zinc(II) oxide (P63mc, no. 186) / r2SCAN / formation energy from the elements -1.63 eV per atom [expt.: ZnO (zincite, P63mc): formation enthalpy -348.3 kJ/mol (298 K)]